{"formula": "near-interface Ga dangling bond backed by three N, SiO₂ on the polar faces of GaN", "case": "0.7 Å into the GaN from interface 1, the Ga face, (0001), of GaN against SiO2, total charge 0, reaction: Ga• + H2 → Ga-H + H", "xc": "r2SCAN", "remark": "one path at one site in one model; the released atom ends up bonded, not free; the reactants have a lower arrangement; not checked against measurements", "energy of the initial state relative to the neutral dangling bond alone and H2 in the gas [eV]": 0.49}
{"formula": "*CH₂CH → *C₂H₂ + *H on the N/Ti-terminated TiN(100) facet", "xc": "harmonic transition-state theory on r2SCAN+rVV10//rev-vdW-DF2", "remark": "the same calculation in rev-vdW-DF2 missed its lab check on barriers", "log10 of the forward rate constant in s⁻¹ (200 °C)": -4.3, "log10 of the forward rate constant in s⁻¹ (300 °C)": -1.6, "log10 of the forward rate constant in s⁻¹ (400 °C)": 0.4, "log10 of the backward rate constant in s⁻¹ (300 °C, per site at unit coverages)": 10.5}
{"formula": "amorphous InGaZnO_x (In/Ga/Zn molar ratio 1/2/1)", "case": "Ga atom (neighbours O at 1.80, 1.86 and 1.88 Å; H at 1.61 Å; nearest metal In at 3.02 Å; 1.61 Å from the defect) at an O vacancy holding one H (charge 0; as H on metal; the missing O was bonded to 1 In and 2 Ga; nearest metals Ga at 1.9 Å, In at 2.6 Å, Ga at 2.7 Å, In at 3.0 Å and In at 3.6 Å)", "xc": "LAK on r2SCAN geometries", "remark": "not checked against measurements; a learned potential made the glass; the isotropic part lacks core polarization; this form is never the stable one in HSE06", "isotropic ⁶⁹Ga hyperfine coupling [MHz]": 248, "principal ⁶⁹Ga hyperfine value (smallest in size) [MHz]": 237, "principal ⁶⁹Ga hyperfine value (middle in size) [MHz]": 238, "principal ⁶⁹Ga hyperfine value (largest in size) [MHz]": 270}
{"formula": "carbon-doped InP (F-43m) with a dopant concentration of 7.3×10²⁰ atoms/cm³ (3.7% of the indium replaced)", "case": "periodic supercell, dopant charge state q = 0, undoped r2SCAN+rVV10 cell parameters, site point group 3m", "xc": "r2SCAN", "remark": "not checked against measurements; another form is close in energy, and other methods may prefer it", "mean nearest-neighbor distance of C [Å]": 2.196, "shortest nearest-neighbor distance of C [Å]": 1.869, "longest nearest-neighbor distance of C [Å]": 3.175, "displacement of C from the lattice site [Å]": 0.71, "magnetic moment per dopant [μB]": 1, "mean nearest-neighbor distance of the replaced atom in the undoped host [Å]": 2.549}
{"formula": "gas-phase bond fission of BBr₃ yielding BBr₂ + Br", "xc": "B2GP-PLYP-D3(BJ)//ωB97X-D3(BJ)", "remark": "not checked against measurements", "bond dissociation energy at 0 K [eV]": 4.19}
{"formula": "4-atom Rh nanocluster on adsorbate-free beta-Mo₂N(001)", "case": "not reacted with the substrate", "xc": "r2SCAN+rVV10", "remark": "this method missed its lab check; the slab's magnetism may be an artefact", "energy of the heaped or upright form less the flat-lying form [eV]": 0.98}
{"formula": "bare (110) face of tungsten", "case": "(1-ethyl-1,4-cyclohexadiene)(ethylbenzene)ruthenium adsorbed, 1.13 nm² supercell", "xc": "r2SCAN+rVV10", "remark": "crowded by its periodic images; the adsorbed molecule has a nearly broken bond", "molecular adsorption energy (negative if bound) [eV]": -5.63}
{"formula": "a-In-Zn-O (cation ratio In:Zn = 5:1)", "case": "O atom (bonded to 2 In and 2 Zn at 1.95 to 2.16 Å), no defects, quench #2", "xc": "LAK on r2SCAN geometries", "remark": "such values missed their lab check; a learned potential made the glass", "quadrupole coupling C_Q of ¹⁷O [MHz]": -3.37}
{"formula": "initially bare amorphous InGaZnO4, after adsorbing 6.0 HBr per nm²", "case": "removal of one surface atom as ZnBr2(g), 1.16 nm² cell", "xc": "RPBE//r2SCAN+rVV10", "remark": "not checked against measurements; a rebuilt layer, which a real surface needn't reach; an upper bound; one patch of a glass that a learned potential made", "removal energy (at the easiest site found, with any ligands taken from the surface) [eV]": 0.49}
{"formula": "migration of the H atom deeper into tetragonal MoSi₂ at its Si-terminated (112) surface", "case": "9.7 H/nm² (8/cell), weakest-bound adatom, surface → subsurface (≤ 2.15 Å deep), most stable site of each, rest on the surface", "xc": "BEEF-vdW on rescaled rev-vdW-DF2 geometries", "remark": "not checked against measurements", "overall barrier (without zero-point energy) [eV]": 1.53}
{"formula": "the Σ29 (423)[11-2] symmetric tilt grain boundary in fcc Al", "xc": "RPBE", "remark": "not checked against measurements", "work of separation [J/m²]": 1.23}
{"formula": "gas-phase dissociative electron attachment e⁻ + InMe2(NH3) → InMe2⁻ + NH3", "xc": "PBE0-D3(BJ)//ωB97X-D3(BJ)", "remark": "not checked against measurements", "thermochemical threshold energy at 0 K [eV]": -0.66}
{"formula": "β-Si₃N₄", "case": "C-for-N substitution neighboring a C-for-Si substitution (CN–CSi), charge 0, spin 1/2, on the N site with 3 Si at a mean 1.73 Å, about Cs symmetry, nucleus: Si with 3 N at 1.73 to 1.75 Å and 1 C at 1.86 Å, 1.86 Å from the atom with the most spin", "xc": "HSE06", "net spin on the atom (in its Voronoi cell) [electrons]": 0.016, "net s spin on the atom (in its PAW sphere) [electrons]": -0.005, "net p spin on the atom (in its PAW sphere) [electrons]": -0.005, "net d spin on the atom (in its PAW sphere) [electrons]": 0.010}
{"formula": "reaction TaNF* → TaN* + F* on N-terminated ε-TaN(10-11)", "xc": "harmonic transition-state theory on rev-vdW-DF2", "remark": "this method missed its lab check on barriers", "log10 of the forward rate constant in s⁻¹ (200 °C)": 2.3, "log10 of the forward rate constant in s⁻¹ (300 °C)": 4.1, "log10 of the forward rate constant in s⁻¹ (400 °C)": 5.3, "log10 of the backward rate constant in s⁻¹ (300 °C, per site at unit coverages)": 6.9}
{"formula": "polar orthorhombic (Pca21) HfO₂ with N on 3.12% of the anion sites and compensating vacancies on 1.56% of the O sites", "case": "fully relaxed Hf₃₂O₆₁N₂ supercell", "xc": "LDA", "remark": "not checked against measurements", "Hill bulk modulus [GPa]": 240, "Hill shear modulus [GPa]": 115}
{"formula": "dissociation of adsorbed CH₂CCCH₂CHC into adsorbed CH₂CCCHCHC and H on Ir(211)", "xc": "r2SCAN+rVV10//rev-vdW-DF2", "remark": "the same calculation in rev-vdW-DF2 missed its lab check", "activation barrier from the adsorbed reactant [eV]": 1.15}
{"formula": "aqueous [Ce(C6H5O2)(H2O)7]²⁺", "case": "capped square antiprismatic, doublet, ligand bound by 1 phenolic O and 1 phenolic OH, protonated at coordinated phenolic O; ligand, in any protonation state: catecholate", "xc": "B3LYP-D4/C-PCM with no outer waters", "O-H bond length of the most positive H [Å]": 0.970, "zero-point energy [kJ/mol]": 689.8, "coordination number of Ce": 9}
{"formula": "an isolated pair of neutral Al and Hg atoms", "case": "lowest electronic state found, relative to the separate atoms", "xc": "scalar-relativistic LDA", "remark": "not checked against measurements", "interaction energy (1.2 Å apart) [eV]": 52.94, "interaction energy (1.3 Å apart) [eV]": 34.54, "interaction energy (1.4 Å apart) [eV]": 22.67, "interaction energy (1.5 Å apart) [eV]": 14.85, "interaction energy (1.6 Å apart) [eV]": 9.622, "interaction energy (1.8 Å apart) [eV]": 3.704}
{"formula": "amorphous InGaZnO_x (In/Ga/Zn molar ratio 4/1/1)", "case": "In atom (neighbours O at 2.06, 2.09, 2.11, 2.13 and 2.21 Å; nearest metal Ga at 3.13 Å; 2.48 Å from the defect) at an O vacancy (charge +2; the missing O was bonded to 3 In and 1 Ga; nearest metals Ga at 2.1 Å, In at 2.5 Å, In at 2.5 Å, In at 2.6 Å and Zn at 2.8 Å)", "xc": "HSE06 ΔSCF on r2SCAN geometries", "remark": "not checked against measurements; a learned potential made the glass; without the cell's charged background, about 0.2 eV higher per unit of positive charge", "core-level In 3d binding-energy shift (relative to its element's mean in the defect-free film) [eV]": 0.31}
{"formula": "wurtzite Al0.67Sc0.33N with La on 16.7% of the cation sites", "case": "stress-free, one quasi-random Al24Sc16La8N48 cell, single domain", "xc": "r2SCAN+rVV10", "remark": "not checked against measurements", "elastic constant C11 [GPa]": 207, "elastic constant C12 [GPa]": 125, "elastic constant C13 [GPa]": 115, "elastic constant C33 [GPa]": 198, "elastic constant C44 [GPa]": 71}
{"formula": "monoclinic HfO₂", "case": "As-for-O substitution (AsO), 3-fold Hf-coordinated O site, mean distance 2.08 Å, total magnetic moment 1 μB for q = 0 and 0 μB for q = -1", "xc": "r2SCAN", "remark": "one charge is never the lowest (negative U); the host also self-traps holes; such barriers missed their lab check, and real ones can be far lower", "Marcus capture barrier (hole capture at charge -1) [eV]": 0.99}
{"formula": "gas-phase ion-pair formation e⁻ + TiF4(OMe2) → TiF3(OMe2)⁺ + F⁻ + e⁻", "xc": "PBE0-D3(BJ)//ωB97X-D3(BJ)", "remark": "not checked against measurements", "thermochemical threshold energy at 0 K [eV]": 9.02}
{"formula": "H⁻ + PbH₂ dissociation channel of isolated PbH₃⁻", "xc": "ωB97M-V//ωB97X-D3(BJ)", "remark": "not checked against measurements", "dissociation energy at 0 K [eV]": 2.75}
{"formula": "O vacancy near the amorphous SiO₂/amorphous InGaZnO₄ interface (model 2)", "case": "site in the amorphous InGaZnO₄ film, 2.1 Å off interface 2, bonds to 1 gallium, 2 indium and 1 zinc", "xc": "TASK", "remark": "one site in one model; one charge is only metastable; the glass itself may hold the carrier; not converged with the cell's size; a lower structure may be missing; the same calculation in HSE06 missed its lab check", "transition level above valence band of amorphous InGaZnO4 (+2/0) [eV]": 2.71}
{"formula": "monoclinic Ga₂O₃", "case": "Ga vacancy (VGa), Ga site with 4 O ligands, mean bond length 1.84 Å, net spin moment 1 μB when the charge is -2 and 0 μB when it is -3, metastable geometry at charge -2", "xc": "HSE06", "remark": "one charge is never the lowest (negative U); the carrier changes its orbital on the way; such barriers missed their lab check, and real ones can be far lower", "classical capture barrier from the configuration-coordinate curves (electron capture at charge -2) [eV]": 0.11, "Marcus capture barrier (electron capture at charge -2) [eV]": 0.30}
{"formula": "MoN", "sg": "Pnma, no. 62", "case": "neutral N vacancy (VN), N chemical potential set to that of the pure element", "xc": "PBEsol on rescaled r2SCAN geometries", "remark": "not checked against measurements; the defect's cell may have distorted, which slightly raises its energy", "formation energy [eV]": 2.32}
{"formula": "an isolated pair of neutral Y and Nb atoms", "case": "lowest electronic state found, spin-unrestricted", "xc": "scalar-relativistic PBE0", "remark": "the basis may hold a barely bound electron too tightly; unlike r2SCAN's", "net number of unpaired spins (0.35 Å apart)": 2}
{"formula": "cadmoselite (CdSe)", "case": "W-for-Cd substitution (WCd)", "xc": "HSE06", "distance from the W atom to its nearest neighbour, Se (charge +2) [Å]": 2.45, "displacement of the W atom from the lattice site (charge +2) [Å]": 0.02, "distance from the W atom to its nearest neighbour, Se (charge +1) [Å]": 2.49, "displacement of the W atom from the lattice site (charge +1) [Å]": 0.12}
{"formula": "P substituting for Cu at the coincidence interface of Al-terminated θ-CuAl2(001) with two sheets of graphene", "case": "one solute atom in 1.08 nm², cells matched 3:20 at the surfaces, in-plane twist 15°, graphene strains 3.5% and -0.4%", "xc": "r2SCAN+rVV10", "remark": "not checked against measurements; an idealized interface, with no sites tried inside the graphene", "free-surface segregation energy from a substitutional site in bulk CuAl2 (negative if bound) (solute on the CuAl2 fracture surface) [eV]": -1.11}
{"formula": "a 5-layer stack of WS2 in AbA BcB CbC AcA CbC stacking", "case": "sites lettered from the bottom, anions in capitals", "xc": "HSE06-D3(BJ) on r2SCAN+rVV10 geometries", "remark": "not checked against measurements", "electrostatic potential step (vacuum above minus below) [mV]": -47.4, "out-of-plane 2D polarization (positive upward) [pC/m]": -0.420}
{"formula": "reaction (Cp)* → cyclo[CCHCHCHCH]* + H* on Si-terminated ZrSi2(021) (axes c < a < b)", "xc": "RPBE//rev-vdW-DF2", "remark": "not checked against measurements", "reaction energy (each species adsorbed separately) [eV]": -0.41}
{"formula": "BeTe", "sg": "F-43m", "case": "twin lamella three spacings thick on (111), both faces together", "xc": "LDA on r2SCAN geometries", "remark": "not checked against measurements", "fault energy [mJ/m²]": 10.2}